Calculated properties

Rb2Ag2CdHgSe4 (space group C222) was studied in hybrid DFT (HSE06), where its mean distance from Cd to its 8 nearest neighbours equals 2.925 Å.
Within DFT (r2SCAN), MnRh6Cd3In2 (space group Cmmm) is found to have a mean distance from Cd to its 8 nearest neighbours of 2.756 Å.